{"formula": "Sc2CuSe", "sg": "P4/nmm", "xc": "r2SCAN+rVV10", "formation energy per atom [eV atom⁻¹]": -0.9}
{"formula": "Ba2AgTe4", "sg": "P-4m2", "case": "(113) surface", "xc": "r2SCAN meta-GGA", "work function Φ [eV]": 4.3}
{"formula": "Al8Ge7SiO28", "sg": "P1", "xc": "HSE06 hybrid DFT", "formation energy per atom [eV atom⁻¹]": -2.4}
{"formula": "Hf2N", "sg": "P42/mnm", "case": "(101) facet", "xc": "r2SCAN+rVV10", "surface energy per unit area [J m⁻²]": 2.8}
{"formula": "Ca2CdTe3", "sg": "Cc", "xc": "r2SCAN+rVV10", "cell volume per atom [A^3/atom]": 41}
{"formula": "SrAg", "sg": "Pnma", "xc": "r2SCAN+rVV10", "calculated E_gap [eV]": 0.0}
{"formula": "RhHf7(P2O7)8", "sg": "P1", "xc": "r2SCAN0", "theoretical density [g cm⁻³]": 4.02, "formation energy ΔE_cp relative to the most competing phases [meV per atom]": 13}
{"formula": "Sr3Cd2Sn3", "sg": "Cmcm", "xc": "r2SCAN meta-GGA", "theoretical density [g cm⁻³]": 5.70, "formation energy ΔE_cp relative to the most competing phases [meV per atom]": 27, "cohesive energy (E_coh) [eV atom⁻¹]": 2.79, "DOS at the Fermi level [per eV per atom]": 0.08}